Simulation summary

[harmonic transition-state theory on optB88-vdW//rev-vdW-DF2] dissociation of adsorbed BHOC(CH₃)(CHC(CH₃)(O)) into acac* and BH* on Ni(111), acac: acetylacetonate (remark: the same calculation in rev-vdW-DF2 missed its lab check on barriers): log10 of the forward rate constant in s⁻¹ (200 °C) = 1.1, log10 of the forward rate constant in s⁻¹ (300 °C) = 3.3, log10 of the forward rate constant in s⁻¹ (400 °C) = 4.9, log10 of the backward rate constant in s⁻¹ (300 °C, per site at unit coverages) = 7.8
[PBE0-D3(BJ)//ωB97X-D3(BJ)] unimolecular gas-phase decomposition of SiCl(NCO) to SiCl + NCO (remark: not checked against measurements): bond dissociation energy at 0 K = 4.67 eV
[PBEsol] H-doped coincidence interface between Ru(0001) and Ti(0001), one solute atom per 1.01 nm², matched at 16:13 surface cells, rotated by 13.9°, Ti strained by 2.2% and 2.2% (remark: not checked against measurements; an idealized interface, with no sites tried inside the Ti): segregation energy from an interstitial site in bulk Ru (negative if bound) (most stable site) = -0.95 eV
[r2SCAN] amorphous In-Ga oxide (In:Ga = 2:1), O atom (neighbours Ga at 1.86 Å (which has 4 O), Ga at 1.88 Å (4 O), In at 2.08 Å (5 O); 1.87 Å from the defect) at an O vacancy (charge +2; the missing O was bonded to 3 In and 1 Ga; nearest metals Ga at 2.1 Å, In at 2.4 Å, In at 2.6 Å, Ga at 3.2 Å and In at 3.3 Å) (remark: such values missed their lab check; a learned potential made the glass): quadrupole coupling C_Q of ¹⁷O = 5.99 MHz, field-gradient asymmetry η = 0.14
[rev-vdW-DF2 on r2SCAN+rVV10 geometries] ZrSiO₄ in the amorphous state, reaction Si-O + H2O → Si-OH + H-O of one molecule with one Si-O bond, at one 1.64 Å bond picked for a low transition state, with the attacked Si bonded to 4 O, and the leaving O to 1 Si and 2 Zr at angles of 100° and 137° to the bond (remark: barely checked against measurements; a learned potential made the glass; other bonds change too; probably about 0.2 eV too low, to judge by coupled cluster on molecules; the search is unsure in glasses with a metal; the highest of 2 saddles; the attacked bond doesn't fully break): transition-state energy (relative to the free gas and the empty glass) = 0.07 eV
[HISS] missing O atom near the interface of amorphous SiO₂ with amorphous InGaZnO₄, 2.2 Å into the amorphous InGaZnO4 from interface 1, at a site bonded to 1 Ga + 1 In + 1 Zn (remark: one site in one model; a metastable level in HSE06; the same calculation in HSE06 missed its lab check): transition level above valence band of amorphous InGaZnO4 (+1/0) = 2.34 eV
[r2SCAN+rVV10] bare molybdenum(110), reaction Hf(NMe2)4 → C8H23HfN4* + H* (by C-H scission; Hf(NMe2)4 = tetrakis(dimethylamido)hafnium) at a full inhibitor layer of acetic acid (bound by AcOH → C2H3O* + O* + ½ H2; 3.9 per nm²), 1.54 nm² cell: Bader charge of the reacting Mo atom at the transition state = 0.72 e, Bader charge of the reacting C atom at the transition state = 0.59 e, Bader charge of the reacting H atom at the transition state = -0.25 e
[HSE06-D3//r2SCAN+rVV10] Te(tBu)2 adsorbed on hydroxylated α-Al2O3(0001), with 15.3 bridging OH per nm², coverage 0.73 per nm², intact (remark: not checked against measurements): adsorption energy (negative if bound) = -1.01 eV
[DD-r2SCAN] m-HfO2, Tc on Hf's site, net spin 2 μB at charge +1 and 3 μB at charge 0 (remark: the host also self-traps holes; from an extrapolated curve; such barriers missed their lab check, and real ones can be far lower): classical capture barrier from the configuration-coordinate curves (hole capture at charge 0) = 0.17 eV
[a mean-field microkinetic model on optB88-vdW//rev-vdW-DF2 (worse than guessing on published processes)] thermal atomic layer deposition of Al₃Ti from TiBr₄, followed by AlI₃ and then H₂, on the Al-terminated Al₃Ti(110) surface, doses: 10 Pa for 2 s then 100 Pa for 10 s then 100 Pa for 10 s, with 5 s purges (remark: this model missed its lab check; no growth of Al3Ti; that may be false, as this functional puts deposition too far uphill): net Al growth per cycle (100 °C) = 0.00 atoms/nm², net Ti growth per cycle (100 °C) = 0.00 atoms/nm²
[RPBE//rev-vdW-DF2] the reaction SiBrCl2* → SiBrCl* + Cl* on Si-terminated tetragonal WSi2(112) (remark: not checked against measurements): reaction energy (each species adsorbed separately) = -0.23 eV
[HSE06-D3(BJ)//r2SCAN+rVV10] amorphous SiO₂ with 4.1 OH/nm², functionalized by O-H* + MoOCl₄ → O-MoOCl₃* + HCl, H2 adsorbed, 1.45 nm² cell (remark: not checked against measurements; one patch of a glass that a learned potential made; the slab has a lower form): molecular adsorption energy (negative if bound) = -0.04 eV
[HSE06] Si-I, Pdᵢ defect, in its lowest form at each charge: relaxation volume (charge 0) = 8.0 Å³, slope of the formation energy with tensile biaxial strain in the (001) plane (charge 0) = -62 meV/%, slope of the formation energy with tensile strain under uniaxial stress along [110] (charge 0) = -29 meV/%
[HSE06 ΔSCF on r2SCAN+rVV10 geometries] clean amorphous InGaZnO₄, In atom (bonded to 2 C and N, and to O of the surface) of intact adsorbed (3-dimethylaminopropyl)dimethylindium, coverage 0.86 per nm² (remark: its lab check passed, but had no case like this; one small patch, and a learned potential made the glass; partly dissociated, with a bond stretched by over 18%; its calibration, in a metal, may not carry over; at best metastable, as a reacted form is lower): core-level In 3d5/2 binding energy (from the vacuum level of the adsorbate-free surface, calibrated to one measured line) = 450.87 eV
[r2SCAN-D4/SMD//B3LYP-D4 with 12 explicit outer waters] aqueous equilibrium [VF6]⁻ + F⁻ ⇌ [VF7]²⁻ (remark: the same calculation in ωB97M-V/SMD missed its lab check; the method's mean absolute error on like measurements is 1.9 log units): log10 of the binding constant at 25 °C = -13.7
[optB88-vdW//r2SCAN+rVV10] bare cobalt(0001), reaction hexyne → C6H9* + H* (by C-H scission; hexyne = 3-hexyne), 0.84 nm² cell (remark: r2SCAN+rVV10 missed its lab check on barriers): activation barrier (from the adsorbed state) = 0.62 eV, transition-state energy (relative to the separated reactants) = -2.20 eV
[optB88-vdW//r2SCAN+rVV10] TiN(100) (clean surface), HfCl4 adsorbed on a full inhibitor layer of 3-hexyne (bound by hexyne → C6H9* + ½ H2; 2.8 per nm²), 1.78 nm² cell (remark: not checked against measurements; its electronic state is in doubt): molecular adsorption energy (negative if bound) = -0.55 eV
[r2SCAN-D4//PBE0-D3(BJ)] gas-phase reaction AsI2 → AsI + I: bond dissociation enthalpy at 298 K = 197.6 kJ/mol
[LAK on r2SCAN geometries] amorphous indium gallium zinc oxide with an atomic ratio of In:Ga:Zn = 1:2:1, Zn atom (bonded to 3 O; to 4 O without the defect; 1.59 Å from the defect) at an O vacancy (charge 0; the missing O was bonded to 2 Ga and 1 Zn; nearest metals Zn at 1.6 Å, Ga at 1.6 Å, Ga at 1.6 Å, Ga at 3.1 Å and Ga at 3.3 Å) (remark: such values missed their lab check; a learned potential made the glass): quadrupole coupling C_Q of ⁶⁷Zn = 12.8 MHz
[CCSD(T)//ωB97X-D3(BJ)] gas-phase dissociative electron attachment e⁻ + Si(O)MeF → SiOF⁻ + CH3 (remark: not checked against measurements): thermochemical threshold energy at 0 K = 0.81 eV
[HSE06 (relaxed in HSE06)] substitutional fluorine impurity (F_O) in amorphous In-Ga-Zn-O of composition In:Ga:Zn = 2:1:2, at an O site originally bonded to Ga at 1.80 Å, Zn at 1.96 Å, In at 2.10 Å, Fermi level at the conduction band minimum, against ½F2 and ½O2 (remark: a learned potential made the glass; not checked against measurements; one site in one model): formation energy (charge +1) = -0.48 eV, formation energy (charge -1) = 1.01 eV
[r2SCAN-D4/SMD//B3LYP-D4] Hf–O bond scission in aqueous Hf(OH)₃-OHf(OH)₃, a molecular model of HfO₂, by H2O with the aid of NH₃, 3 further explicit waters, etchant at 1 mol/L, hydrolysis (remark: this method missed its lab check; includes the metal's uptake of water; the metal may hold too few waters; forms with a further bridge, which can be much lower, were left out): Gibbs energy of the reactant complex relative to the separated reactants (25 °C) = -123.5 kJ/mol, Gibbs energy of the transition state relative to the separated reactants (Hf-O breaks, 25 °C) = -69.9 kJ/mol, Gibbs energy of the product complex relative to the separated reactants (25 °C) = -75.1 kJ/mol
[RPBE//rev-vdW-DF2] *CH₃NC(CH₃)NC + *O → *CH₂NC(CH₃)NC + *OH on Rh(111): activation barrier from the separately adsorbed reactants = 1.47 eV
[HISS] interstitial O in amorphous In-Zn oxide (In:Zn = 1:1), mean over sites (remark: a learned potential made the glass; not checked against measurements, and a related check on crystals missed): transition level below conduction band (0/-2) = 0.97 eV, transition level above valence band (0/-2) = 1.89 eV
[HSE06 (partly with r2SCAN force constants) + T-matrix and Boltzmann transport] C in No. 227, Zn(C) defect, charge +1, 3 unpaired electrons, no free-carrier scattering, 1e20 defects/cm³ (remark: the same calculation in r2SCAN missed its lab check on dopants that give free carriers; leaves out scattering by the defect's spin or reorientation; from a small supercell, whose images affect the defect strongly): lattice thermal conductivity at 300 K (free paths limited by boundaries to 20 nm) = 65.0 W/(m K), lattice thermal conductivity at 300 K (free paths limited by boundaries to 100 nm) = 181 W/(m K), lattice thermal conductivity at 300 K (free paths limited by boundaries to 1000 nm) = 357 W/(m K)
[B3LYP-D4/C-PCM] second activated complex in the rupture of the Si–N bond of Si(OH)₃–NH₂ (a cluster mimicking silicon nitride) by NH₂O⁻ in aqueous medium, 3 further explicit waters, etchant at 1 mol/L, associative path; at this point: H transfer: Si-N distance (bond to the leaving group) = 1.857 Å, magnitude of the imaginary frequency = 942 cm-1
[one-shot HSE06 on r2SCAN+rVV10 orbitals and geometries] a free-standing (111) film of 5 cation layers cut from polar orthorhombic (Pca21) Hf0.5Zr0.5O2, polar axis c, Hf and Zr in alternate planes, with 1 NH3 taken up on each face per 45 Å² cell (remark: not checked against measurements): energy of the crystal that it was cut from relative to the bulk monoclinic (P21/c) phase = 66.1 meV per cation
[rev-vdW-DF2] cyclo[CH₂CH₂CHCHCH]* → CpH* + H* on Al-terminated Al₃Ta(110): C-H distance in the transition state (breaking bond) = 1.76 Å, magnitude of the transition state's imaginary frequency (rigid slab) = 680 cm-1, net Bader charge on the adsorbate in the transition state = -0.91 e, zero-point correction to the forward barrier = -0.22 eV
[ωB97M-V//r2SCAN+rVV10] β-ZrF4(100), reaction Zr* + F* + SiBr4(g) → ZrBr* + SiFBr3(g) at a top Zr atom (originally bonded to 6 F), 1.54 nm² cell (remark: not checked against measurements): reaction energy of the ligand's uptake = -0.26 eV
[r2SCAN] Ru in No. 194, Brᵢ defect, most stable site, Br next to 4 Ru: shortest Br-Ru distance = 2.14 Å, distance of Br from the nearest ideal Ru site = 1.47 Å
[r2SCAN] bixbyite In₂O₃, Y(In) defect, in its lowest form at each charge (remark: not checked against measurements): lowest principal value of the elastic dipole (positive if it expands the crystal) (charge 0) = 3.4 eV, middle principal value of the elastic dipole (positive if it expands the crystal) (charge 0) = 5.2 eV, highest principal value of the elastic dipole (positive if it expands the crystal) (charge 0) = 6.1 eV
[r2SCAN+rVV10] m-ZrO₂ (1̄11) slab in vacuum (P21/c, 6 cation layers), with 2 H2O taken up on each face per 44 Å² cell (remark: not checked against measurements; sensitive to the arrangement of H; the k-mesh can miss a band edge): ionisation energy (mean of both faces) = 6.61 eV, electron affinity (mean of both faces) = 2.42 eV, computed band gap (counting any surface states) = 4.20 eV